Calculated properties

[rev-vdW-DF2] Ag/graphene (single adatom) at 3% biaxial tension (remark: the same calculation in r2SCAN+rVV10 missed its lab check on metal adatoms): adsorption energy from the free atom (negative if bound) = -0.184 eV
[rev-vdW-DF2] a single Zn adatom on bare GaAs(110) (remark: the same calculation in r2SCAN+rVV10 missed its lab check on metal adatoms): adsorption energy from the free atom (negative if bound) = -0.672 eV